Computed values

Crystal; Symmetry; Case; Functional; Average volume per atom [Å³ per atom]
MgZnO2; P3m1; -; DFT (PBE); 12
tetragonal N2NbZr; #123; ε_biax = +1% in the (001) plane; MACE-MPA-0 (machine-learned potential); 12